Task: estimate the r²SCAN result for an O atom (neighbours Zn at 1.93 Å (which has 4 O), Zn at 2.02 Å (4 O), Zn at 2.02 Å (4 O), Zn at 2.18 Å (5 O); 2.42 Å from the defect) with the most spin in its sphere at interstitial H (charge 0; as H on metal; nearest metals Zn at 1.7 Å, Zn at 1.7 Å, Zn at 2.6 Å, Zn at 2.7 Å and Zn at 3.0 Å) in a-InGaZnO4 (cooling rate 270 K/ps) (remark: a learned potential made the glass; this form is never the stable one in HSE06).
Answer: isotropic component of the ¹⁷O hyperfine tensor -62.0 MHz, ¹⁷O hyperfine principal value (smallest in magnitude) -23.0 MHz, intermediate-magnitude principal value of the ¹⁷O hyperfine tensor -23.0 MHz and largest-magnitude principal value of the ¹⁷O hyperfine tensor -141 MHz